{"compound": "Ac2Cs3Se6Tm", "space_group": "C2/m, monoclinic", "method": "r2SCAN+rVV10", "mean electron effective mass [electron masses]": 0.52}
{"compound": "F6FeFrMn", "space_group": "Imma, orthorhombic", "method": "r2SCAN+U", "mean electron effective mass [electron masses]": 7.50}
{"compound": "KAgTcBr6", "space_group": "P-31c", "method": "r2SCAN+rVV10", "mean electron effective mass [electron masses]": 6.50}
{"compound": "Ho2S3", "space_group": "P2_1/m, monoclinic", "method": "DFT (r2SCAN)", "mean electron effective mass [electron masses]": 0.66}
{"compound": "C2EuK2O6", "space_group": "R-3m, rhombohedral", "method": "DFT (r2SCAN)", "mean electron effective mass [electron masses]": 0.71}
{"compound": "TlBH4", "space_group": "F-43m", "method": "DFT (r2SCAN)", "mean electron effective mass [electron masses]": 1.10}
{"compound": "Ag2Na2NpS4", "space_group": "C2/m, monoclinic", "method": "DFT (r2SCAN)", "mean electron effective mass [electron masses]": 6.20}
{"compound": "CsNa5Sb2", "space_group": "Immm, orthorhombic", "method": "r2SCAN+rVV10", "mean electron effective mass [electron masses]": 0.17}
{"compound": "Cs3GaS8U3", "space_group": "R-3m, rhombohedral", "method": "r2SCAN+rVV10", "mean electron effective mass [electron masses]": 7.10}
{"compound": "Ca2Al2O5", "space_group": "Ima2", "method": "DFT (r2SCAN)", "mean electron effective mass [electron masses]": 0.50}
{"compound": "KNbS3", "space_group": "P2_1/m, monoclinic", "method": "r2SCAN+rVV10", "mean electron effective mass [electron masses]": 0.61}
{"compound": "Br2HTl", "space_group": "I4/mcm, tetragonal", "method": "r2SCAN+rVV10", "mean electron effective mass [electron masses]": 0.31}
{"compound": "FeO4P", "space_group": "C222_1, orthorhombic", "method": "r2SCAN+U", "mean electron effective mass [electron masses]": 33.00}
{"compound": "Ag5Br6Li", "space_group": "P3m1, trigonal", "method": "r2SCAN+rVV10", "mean electron effective mass [electron masses]": 0.37}
{"compound": "AuF4Na", "space_group": "I4/mcm, tetragonal", "method": "DFT (r2SCAN)", "mean electron effective mass [electron masses]": 2.80}
{"compound": "CsGeO3Rb", "space_group": "C2/m, monoclinic", "method": "DFT (r2SCAN)", "mean electron effective mass [electron masses]": 0.43}